Simulation summary

Task: estimate the DFT-PBEsol result for VPd2Zn (space group P4/mmm).
Answer: elastic constant C13 151.1 GPa, elastic constant C33 259.6 GPa, elastic constant C44 108.8 GPa, Poisson's ratio (Hill average) 0.303, longitudinal speed of sound in a polycrystal 5.541 km/s and transverse speed of sound in a polycrystal 2.945 km/s